Calculations on Sr9Ag2Cd4O14 (C2/m) with r²SCAN yield an optical dielectric constant calculated with r2SCAN of 4.12.

Calculations on AlGeO3 (P-31m) with r²SCAN yield an optical dielectric constant calculated with r2SCAN of 3.30.